Simulation summary

(111)-oriented Ni5Ge3 surface (C2/c, #15), nonmagnetic calculation / DFT (r2SCAN) / surface energy per unit area 1.61 J m⁻²
AgAu2Sc2InO6 (C2/m, #12) / HSEsol / calculated bandgap energy 2.50 eV
La2TiVO6 (P2_1/c, #14) / DFT (r2SCAN) / magnetic moment per atom 0.00 Bohr magnetons per atom
CsLa2AgSe4 (C2/m, #12) / hybrid DFT (HSE06) / calculated smallest valence-to-conduction band separation at the same k-point 0.90 eV / calculated fundamental gap including spin–orbit effects 0.57 eV